First-principles data

Q: What does vdW-DF3-opt2 give for BaSrAg2S2Se (Cm) (remark: doubtful)?
A: The hole mass (harmonic mean over directions) is 0.789 m_e.

Q: What does GGA-PBEsol give for Sr₃CaCl₈ (No. 221)?
A: The hole mass (harmonic mean over directions) is 0.982 m_e, the shear modulus (Hill average) is 14.20 GPa, the Young's modulus (Hill average) is 38.03 GPa, the highest zone-centre vibration of the computed cell is 214.8 cm⁻¹, the energy of mixing from SrCl2 and CaCl2 in the Fm-3m structure is 4.862 meV/atom and the Poisson's ratio (Hill average) is 0.340.

Q: What does EV93 give for NaRhSe2 (P-3m1)?
A: The hole mass (harmonic mean over directions) is 1.516 m_e.

Q: What does rVV10 give for LuScCCl₂ (No. 10) (remark: doubtful: it relaxed to a cell whose proportions differ from the given one's by over 8%)?
A: The hole mass (harmonic mean over directions) is 0.834 m_e, the shear modulus (Hill average) is 27.99 GPa, the Young's modulus (Hill average) is 70.30 GPa, the highest zone-centre vibration of the computed cell is 568.6 cm⁻¹, the energy of mixing from Lu2CCl2 and Sc2CCl2 in the R-3m structure is 9.465 meV/atom and the Poisson's ratio (Hill average) is 0.256.

Q: What does r²SCAN+D3(BJ) give for TiSn₂S₃Se₃ (No. 146) (remark: doubtful: the gap is so narrow that the bands may be inverted)?
A: The hole mass (harmonic mean over directions) is 0.449 m_e.

Q: What does GGA-PBEsol give for BaSr₂NiSi₂O₈ (No. 164) (remark: doubtful)?
A: The hole mass (harmonic mean over directions) is 3.743 m_e.

Q: What does HISS+SOC give for K₃Ag₂AuF₆ (No. 12) (remark: doubtful)?
A: The hole mass (harmonic mean over directions) is 2.716 m_e.

Task: estimate the TPSS result for Cs2GeCl2I2 (I4/mmm).
Answer: hole mass (harmonic mean over directions) 0.422 m_e

Task: estimate the r2SCAN meta-GGA result for InGa4Sb3P2 (Imm2) (remark: doubtful: the gap is so narrow that the bands may be inverted).
Answer: hole mass (harmonic mean over directions) 0.080 m_e

Q: What does r2SCAN meta-GGA give for Sr₂Y₃ScO₈ (No. 31)?
A: The hole mass (harmonic mean over directions) is 2.684 m_e, the highest zone-centre vibration of the computed cell is 611.0 cm⁻¹ and the energy of mixing from SrY2O4 and SrSc2O4 in the Pnma structure is 9.098 meV/atom.

Task: estimate the LMBJ result for MgZn₅O₆ (No. 157).
Answer: hole mass (harmonic mean over directions) 1.238 m_e

Q: What does HLE17 give for Pb₄SSeTe₂ (No. 160)?
A: The hole mass (harmonic mean over directions) is 0.229 m_e.

Q: What does GGA-PBEsol give for CsNCO (No. 160) (remark: doubtful)?
A: The hole mass (harmonic mean over directions) is 2.695 m_e.

Task: estimate the GAM result for RbFeTe₂ (No. 15).
Answer: hole mass (harmonic mean over directions) 0.843 m_e and largest spin moment on one atom 3.264 μB

Q: What does r²SCAN+rVV10 give for Zn₂La₂CuAgP₄ (No. 8)?
A: The hole mass (harmonic mean over directions) is 0.300 m_e.

Task: estimate the HLE17 result for Cs₂AsOF₅ (No. 107) (remark: doubtful).
Answer: hole mass (harmonic mean over directions) 5.051 m_e

Q: What does r²SCAN+rVV10 give for Y₂AlInO₆ (No. 14) (remark: doubtful)?
A: The hole mass (harmonic mean over directions) is 2.485 m_e.

Q: What does r2SCAN meta-GGA give for LuSnSbO₆ (No. 149) (remark: doubtful)?
A: The hole mass (harmonic mean over directions) is 2.988 m_e.

Task: estimate the MS1 result for KMgAuSe₂ (No. 13) (remark: doubtful).
Answer: hole mass (harmonic mean over directions) 0.998 m_e

Task: estimate the SCAN result for SnGeSSe3 (P3m1) (remark: doubtful: the gap is so narrow that the bands may be inverted).
Answer: hole mass (harmonic mean over directions) 0.432 m_e

Task: estimate the GGA-PBEsol result for BaCaSn₂O₆ (No. 44) (remark: doubtful).
Answer: hole mass (harmonic mean over directions) 2.143 m_e

Q: What does rMS-RPBEl give for RbKAu4P2 (I-4) (remark: doubtful: it relaxed to a cell whose proportions differ from the given one's by over 8%)?
A: The hole mass (harmonic mean over directions) is 0.505 m_e.

Q: What does GGA-PBEsol give for Rb₂NaRhF₆ (No. 225) (constrained to the K₂NaRhF₆ lattice) (remark: doubtful)?
A: The hole mass (harmonic mean over directions) is 6.346 m_e.

Task: estimate the r2SCAN meta-GGA result for Ag₂Sc₂SSe₃ (No. 5) (remark: doubtful).
Answer: hole mass (harmonic mean over directions) 1.392 m_e

Q: What does GLLB-SC give for SnGe3Se2STe (Pm)?
A: The hole mass (harmonic mean over directions) is 0.745 m_e.

Q: What does rev-vdW-DF2 give for Ga₄AlAsP₄ (No. 160)?
A: The hole mass (harmonic mean over directions) is 0.206 m_e.

Task: estimate the r2SCAN meta-GGA result for BaCd₃Sn₂O₈ (No. 6) (remark: doubtful).
Answer: hole mass (harmonic mean over directions) 2.564 m_e

Q: What does GGA-PBEsol give for SrGe₄Se₂S₃ (No. 71)?
A: The hole mass (harmonic mean over directions) is 0.087 m_e.

Task: estimate the TM result for BSiSbN₄ (No. 146).
Answer: hole mass (harmonic mean over directions) 1.536 m_e

Task: estimate the GAM result for KAg₂PO₃S (No. 8).
Answer: hole mass (harmonic mean over directions) 1.682 m_e

Task: estimate the OFR2 result for PbMg₃SSe₃ (No. 25) (remark: doubtful).
Answer: hole mass (harmonic mean over directions) 0.589 m_e

Task: estimate the HSE06 hybrid DFT result for Na₂YScSeS₃ (No. 6).
Answer: hole mass (harmonic mean over directions) 0.508 m_e, shear modulus (Hill average) 32.30 GPa, Young's modulus (Hill average) 79.45 GPa, highest zone-centre vibration of the computed cell 304.2 cm⁻¹, energy of mixing from Na2YScSe4 and Na2YScS4 in the P2/m structure 2.328 meV/atom and Poisson's ratio (Hill average) 0.230